r2SCAN gives Ag5Ba6Zn [No. 65] an interband ε2 (3 eV) of 7.8 and an interband ε2 (5 eV) of 4.3.
r2SCAN gives Au4TiZn [No. 12] an interband ε2 (0.5 eV) of 31, an interband ε2 (0.75 eV) of 23, an interband ε2 (1 eV) of 24, an interband ε2 (1.25 eV) of 26, an interband ε2 (1.5 eV) of 23 and an interband ε2 (2 eV) of 23.
r2SCAN predicts that Li4Hg4In3 [P2/m] has an interband ε2 (3 eV) of 7.4 and an interband ε2 (5 eV) of 1.9.
r2SCAN gives Al4GaIr5 [No. 123] an interband ε2 (0.5 eV) of 21, an interband ε2 (0.75 eV) of 29, an interband ε2 (1 eV) of 28, an interband ε2 (1.25 eV) of 24, an interband ε2 (1.5 eV) of 20 and an interband ε2 (2 eV) of 14.
r2SCAN gives Sm2Zn6Ge3 [P-62m] an interband ε2 (0.5 eV) of 7.1, an interband ε2 (0.75 eV) of 13, an interband ε2 (1 eV) of 22, an interband ε2 (1.25 eV) of 22, an interband ε2 (1.5 eV) of 26 and an interband ε2 (2 eV) of 40.
r2SCAN predicts that Ag2Zn3 [C2/m] has an interband ε2 (0.5 eV) of 64, an interband ε2 (0.75 eV) of 28, an interband ε2 (1 eV) of 22, an interband ε2 (1.25 eV) of 19, an interband ε2 (1.5 eV) of 15 and an interband ε2 (2 eV) of 16.
r2SCAN predicts that BNi8P2 [No. 12] has an interband ε2 (3 eV) of 11 and an interband ε2 (5 eV) of 8.7.
r2SCAN predicts that AlCu2Y4Zn [No. 166] has an interband ε2 (0.5 eV) of 55, an interband ε2 (0.75 eV) of 24, an interband ε2 (1 eV) of 16, an interband ε2 (1.25 eV) of 15, an interband ε2 (1.5 eV) of 16 and an interband ε2 (2 eV) of 14.
r2SCAN gives InIr2Y2 [No. 71] an interband ε2 (3 eV) of 17 and an interband ε2 (5 eV) of 6.7.
r2SCAN gives AgMg14Sn [No. 123] an interband ε2 (0.5 eV) of 184, an interband ε2 (0.75 eV) of 96, an interband ε2 (1 eV) of 58, an interband ε2 (1.25 eV) of 34, an interband ε2 (1.5 eV) of 24 and an interband ε2 (2 eV) of 12.
r2SCAN gives Fe2MnSn [No. 107] an interband ε2 (3 eV) of 15 and an interband ε2 (5 eV) of 8.8.
r2SCAN gives Co3Ga4Ir [No. 139] an interband ε2 (3 eV) of 11 and an interband ε2 (5 eV) of 7.5.